DFT results

r2SCAN+rVV10 predicts that the ordered HgTe0.75Se0.25 (100) surface [Pmn2_1, orthorhombic] (terminated by Hg2TeSe over Hg2Te2 and, on the other side, terminated by Hg2Te2 over Hg2TeSe) has an average surface energy of 0.23 J/m2 and a mean tensile surface stress τ (in-plane average) of 0.2 N/m.
DFT (r2SCAN) predicts that the (11-23) facet of huntite (C4CaMg3O12) (terminated by O over 2 O and C and, on the other side, terminated by O over 2 O, O and Ca) has an average surface energy of 0.77 J/m2, an E − E_VBM of occupied surface states of 0.81 eV, an unoccupied surface-state position below the conduction band edge of 0.20 eV and a mean tensile surface stress τ (in-plane average) of 0.7 N/m.
r2SCAN+rVV10 gives the stannite-type Cu2GeTe4Zn (112) surface (terminated by Cu2ZnGe over 2 Te and, on the other side, terminated by 2 Te over 2 Te and Cu2ZnGe) an average surface energy of 0.52 J/m2 and a mean tensile surface stress τ (in-plane average) of 0.5 N/m.
DFT (r2SCAN) gives the (001) surface of YbRh2Ge2 [I4/mmm] (ending in Yb over Ge and, on the other side, ending in Ge over 2 Rh) an average surface energy of 1.21 J/m2 and a mean tensile surface stress τ (in-plane average) of 0.1 N/m.
DFT (r2SCAN) gives the (110) surface of MgAl7 [Fm-3m] (ending in 4 Al over MgAl3 and, on the other side, ending in MgAl3 over 4 Al) an average surface energy of 1.02 J/m2 and a mean tensile surface stress τ (in-plane average) of 1.7 N/m.
DFT (r2SCAN) predicts that the InLaPd (11-21) surface [P-62m, hexagonal] (terminated by half a layer of PdIn over La and, on the other side, terminated by half a layer of PdIn over 2 Pd) has an average surface energy of 1.02 J/m2 and a mean tensile surface stress τ (in-plane average) of 0.9 N/m.
DFT (r2SCAN) predicts that the Ga2GeO4 (100) surface [Ama2, orthorhombic] (terminated by GeO over O and, on the other side, terminated by O over Ga) has an average surface energy of 0.68 J/m2, an unoccupied surface-state position below the conduction band edge of 0.33 eV and a mean tensile surface stress τ (in-plane average) of 0.3 N/m.
DFT (r2SCAN) predicts that the CaCo2GeSi (103) surface [I4mm, tetragonal] (terminated by Co over Si and, on the other side, terminated by Co over Ge) has an average surface energy of 1.47 J/m2 and a mean tensile surface stress τ (in-plane average) of -0.3 N/m.
DFT (r2SCAN) gives the As2CuYZn (10-12) surface [P3m1, trigonal] (terminated by As over Zn and, on the other side, terminated by As over YCu) an average surface energy of 0.67 J/m2 and a mean tensile surface stress τ (in-plane average) of 0.1 N/m.
DFT (r2SCAN) gives the PPd5Zn (001) surface [P4/mmm, tetragonal] (terminated by 2 Pd over P and, on the other side, terminated by PdZn over 2 Pd) an average surface energy of 1.43 J/m2 and a mean tensile surface stress τ (in-plane average) of 1.7 N/m.
DFT (r2SCAN) predicts that the Al8Cr4Tm (101) surface [I4/mmm, tetragonal] (terminated by TmCr2Al2 over Al and, on the other side, terminated by Al over Al and Cr2Al2) has an average surface energy of 1.66 J/m2 and a mean tensile surface stress τ (in-plane average) of 0.2 N/m.
DFT (r2SCAN) predicts that the Cu4InY (100) surface [F-43m, cubic] (terminated by Y over 2 Cu and, on the other side, terminated by 2 Cu over In) has an average surface energy of 1.62 J/m2 and a mean tensile surface stress τ (in-plane average) of 2.4 N/m.
DFT (r2SCAN) predicts that the (101) facet of YNi2B2C (yttrium nickel borocarbide) [I4/mmm, tetragonal] (terminated by Ni over B and, on the other side, terminated by Y over Ni) has an average surface energy of 2.39 J/m2 and a mean tensile surface stress τ (in-plane average) of 1.0 N/m.
r2SCAN+U predicts that the Ca2O8W3 (22-3) surface [Cm, monoclinic] (terminated by WO2 (out of Ca2O8W3) over Ca2W2O6 (out of Ca2O8W3) and Ca2O8W3) has an average surface energy of 1.51 J/m2, an E − E_VBM of occupied surface states of 0.41 eV and a mean tensile surface stress τ (in-plane average) of 0.0 N/m.
DFT (r2SCAN) predicts that the FeIrO6Zn (0001) surface [P-31c, trigonal] (terminated by 3 O over FeIr and, on the other side, terminated by Zn over 3 O) has an average surface energy of 0.80 J/m2 and a mean tensile surface stress τ (in-plane average) of -1.7 N/m.
DFT (r2SCAN) gives the B2CeCo3 (10-10) surface [P6/mmm, hexagonal] (terminated by B over 2 Co and, on the other side, terminated by CeCo over B) an average surface energy of 2.52 J/m2 and a mean tensile surface stress τ (in-plane average) of 1.2 N/m.
DFT (r2SCAN) gives the (100) facet of Fe3Al (triiron aluminide) [Fm-3m, cubic] (terminated by 2 Fe over FeAl and, on the other side, terminated by FeAl over 2 Fe) an average surface energy of 2.19 J/m2 and a mean tensile surface stress τ (in-plane average) of 3.0 N/m.
DFT (r2SCAN) gives the Ca2FeO6Pt (001) surface [P2_1/c, monoclinic] (terminated by Ca2O2 over 2 O and, on the other side, terminated by 2 O over FePt) an average surface energy of 1.26 J/m2 and a mean tensile surface stress τ (in-plane average) of 2.4 N/m.
DFT (r2SCAN) predicts that the Co2GaY6 (011) surface [Immm, orthorhombic] (terminated by Ga over Y and, on the other side, terminated by Y over Co) has an average surface energy of 1.17 J/m2 and a mean tensile surface stress τ (in-plane average) of 1.0 N/m.
DFT (r2SCAN) predicts that the PPtTm (10-10) surface [P-6m2, hexagonal] (terminated by Tm over Pt and, on the other side, terminated by P over Pt) has an average surface energy of 1.68 J/m2 and a mean tensile surface stress τ (in-plane average) of 3.0 N/m.
DFT (r2SCAN) gives the Ag5Sr (10-11) surface [P6/mmm, hexagonal] (terminated by SrAg2 over Ag and, on the other side, terminated by Ag over Ag and Ag) an average surface energy of 0.89 J/m2 and a mean tensile surface stress τ (in-plane average) of 0.8 N/m.
DFT (r2SCAN) gives the (110) surface of La5Sn3 [I4/mcm] (ending in half a plane of La over Sn and, on the other side, ending in half a plane of La over La2Sn2) an average surface energy of 0.97 J/m2 and a mean tensile surface stress τ (in-plane average) of 0.9 N/m.
DFT (r2SCAN) predicts that the (210) surface of Mg2Rh5GeB2 [P4/mbm] (ending in Mg over RhGe (out of Rh3Ge) and Mg and, on the other side, ending in Mg over 2 Rh (out of Rh3Ge) and Mg) has an average surface energy of 2.03 J/m2 and a mean tensile surface stress τ (in-plane average) of 1.9 N/m.
DFT (r2SCAN) gives the Al2LaPt3 (10-10) surface [P6/mmm, hexagonal] (terminated by LaPt over Al and, on the other side, terminated by Al over 2 Pt) an average surface energy of 1.63 J/m2 and a mean tensile surface stress τ (in-plane average) of 2.8 N/m.
DFT (r2SCAN) gives the GaNiY (100) surface [Pnma, orthorhombic] (terminated by half a layer of Y over Y and, on the other side, terminated by half a layer of Y over Ga) an average surface energy of 1.52 J/m2 and a mean tensile surface stress τ (in-plane average) of 1.2 N/m.
r2SCAN+rVV10 gives the AsBr3Ca3 (310) surface [Pm-3m, cubic] (terminated by CaAs (out of CaAsBr) over half a layer of Ca2Br2, CaAs (out of CaAsBr) and Ca2Br2 and, on the other side, terminated by Br (out of CaAsBr) over half a layer of Ca2Br2, Br (out of CaAsBr) and Ca2Br2) an average surface energy of 0.58 J/m2, an E − E_VBM of occupied surface states of 0.53 eV and a mean tensile surface stress τ (in-plane average) of 0.5 N/m.
DFT (r2SCAN) predicts that the AgMg2Sc (111) surface [F-43m, cubic] (terminated by half a layer of Mg over Sc and, on the other side, terminated by half a layer of Mg over Mg and Ag) has an average surface energy of 1.21 J/m2 and a mean tensile surface stress τ (in-plane average) of 1.2 N/m.
DFT (r2SCAN) gives the GaPdU (0001) surface [P-62m, hexagonal] (terminated by Pd2Ga3 over U3Pd and, on the other side, terminated by U3Pd over Pd2Ga3) an average surface energy of 1.58 J/m2 and a mean tensile surface stress τ (in-plane average) of 1.6 N/m.
r2SCAN+rVV10 predicts that the (111) surface of BaSr2O [Fd-3m] (ending in O over 3 Sr and, on the other side, ending in Ba over Sr) has an average surface energy of 0.39 J/m2 and a mean tensile surface stress τ (in-plane average) of 0.1 N/m.
DFT (r2SCAN) predicts that the CuFe2Ge2 (100) surface [Pmma, orthorhombic] (terminated by FeGe2 over FeCu and, on the other side, terminated by FeCu over FeGe2) has an average surface energy of 1.57 J/m2 and a mean tensile surface stress τ (in-plane average) of 0.3 N/m.
DFT (r2SCAN) gives the CoGeLi2S4 (011) surface [Pc, monoclinic] (terminated by half a layer of Li over LiS and, on the other side, terminated by half a layer of Li over S) an average surface energy of 0.48 J/m2, an unoccupied surface-state position below the conduction band edge of 0.26 eV and a mean tensile surface stress τ (in-plane average) of 0.2 N/m.
DFT (r2SCAN) predicts that the α-pentatantalum trisilicide (101) surface (terminated by half a layer of Ta over Si) has an average surface energy of 2.80 J/m2 and a mean tensile surface stress τ (in-plane average) of 2.6 N/m.